Simulation summary

## SiI₂N(C(CH₃)(NCH₃))(CH₃)* → Me-amd* + SiI₂* on Si-terminated RhSi(011) (MnP-type, b < a < c), Me-amd: N,N'-dimethylacetamidinate
optB88-vdW//rev-vdW-DF2 results
remark: not checked against measurements
ΔE of reaction with adsorbates at infinite separation: -0.28 eV

## otherwise hydrogen-terminated Si(001) 2x1 surface with rebonded SB-type steps, reaction SiH3Cl(g) → SiH3* + Cl* (dissociative adsorption) at the two atoms of the upper terrace's last dimer (bare Si and bare Si), 4.73 nm² cell
transition-state theory on HSE06-D3(BJ)//r2SCAN+rVV10 with a CCSD(T) cluster correction results
remark: r2SCAN+rVV10 missed its lab check on barriers
log₁₀ of the rate of crossing the barrier from the gas, per free site, in s⁻¹, at p = 1 Torr and T = 400 °C: 1.1
log₁₀ of the rate of crossing the barrier from the gas, per free site, in s⁻¹, at p = 1 Torr and T = 600 °C: 1.3
log₁₀ of the rate of crossing the barrier from the gas, per free site, in s⁻¹, at p = 1 Torr and T = 800 °C: 1.5
log₁₀ of the rate of crossing the barrier from the gas, per free site, in s⁻¹, at p = 1 Torr and T = 1000 °C: 1.7
log10 k (s⁻¹) for barrier crossing from the adsorbed state, 400 °C: 9.4
log10 k (s⁻¹) for barrier crossing from the adsorbed state, 600 °C: 9.9

## dissociative ionization of gas-phase SiHBrI₂ by electron impact to give SiHI₂⁺ + Br + 2e⁻
PBE0-D3(BJ)//ωB97X-D3(BJ) results
remark: not checked against measurements
0 K thermochemical threshold energy: 11.13 eV

## bare Ru(0001), reaction [C6H17NSi2]H* + Ru(EtCp)2 → [C6H17NSi2]Ru(EtCp)* + EtCpH (Ru(EtCp)2 = bis(ethylcyclopentadienyl)ruthenium) at a full inhibitor layer of hexamethyldisilazane (bound by SiMe3(NHSiMe3) → Si2C6H18N* + ½ H2; 1.9 per nm²), less one molecule per cell,, 1.57 nm² cell, gas at 10 Pa
transition-state theory on r2SCAN+rVV10 results
remark: not checked against measurements; other bonds change too; the product can fall back, so it assumes a further step that takes 1 s; with estimated vibrations
log₁₀ of the net reaction rate per surface site (s⁻¹) at 150 °C, side reactions ignored: -21.9
log₁₀ of the net reaction rate per surface site (s⁻¹) at 250 °C, side reactions ignored: -17.8
log₁₀ of the net reaction rate per surface site (s⁻¹) at 350 °C, side reactions ignored: -14.7

## aminated monoclinic HfO₂(001) with 3.8 × 10¹⁴ cm⁻² bridging NH₂ and 3.8 × 10¹⁴ cm⁻² bridging OH, reaction N-H* + SiMe3(NMe2) → N-SiMe3* + HNMe2 (SiMe3(NMe2) = (dimethylamino)trimethylsilane), 1.06 nm² cell, gas at 10 Pa
transition-state theory on rev-vdW-DF2//r2SCAN+rVV10 results
remark: this method missed its lab check on sticking probabilities; a lower path may exist; the slab has a lower form
log₁₀ of the net reaction rate per surface site (s⁻¹) at 150 °C, side reactions ignored: -14.2
log₁₀ of the net reaction rate per surface site (s⁻¹) at 250 °C, side reactions ignored: -11.9
log₁₀ of the net reaction rate per surface site (s⁻¹) at 350 °C, side reactions ignored: -10.4
log₁₀ of the net reaction rate per surface site (s⁻¹) at 450 °C, side reactions ignored: -9.3

## gas-phase dissociative electron attachment e⁻ + SiH3(StBu) → SiH3⁻ + StBu
r2SCAN-D4//ωB97X-D3(BJ) results
remark: not checked against measurements
0 K thermochemical threshold energy: 2.15 eV

## SiC (space group F-43m), O on C's site at the Si core of the 30° Shockley partial, Burgers vector 1/6⟨112⟩, line along ⟨110⟩, glide plane (111), core structure: glide set, with its core atoms paired along the line, one defect per 12.3 Å of line
HSE06 on r2SCAN geometries results
remark: the same calculation in r2SCAN missed its lab check in Si
binding energy to the dislocation in charge state +2 (positive = attractive): 0.42 eV
binding energy to the dislocation in charge state +1 (positive = attractive): 0.69 eV
binding energy to the dislocation in charge state 0 (positive = attractive): 1.27 eV

## InGaZnO₄ in the amorphous phase, Ga atom (bonded to 5 O at 1.84 to 2.11 Å), defect-free, quenched sample 2
r2SCAN with semicore states results
remark: such values missed their lab check; a learned potential made the glass
NQCC C_Q for Ga-71: -20.2 MHz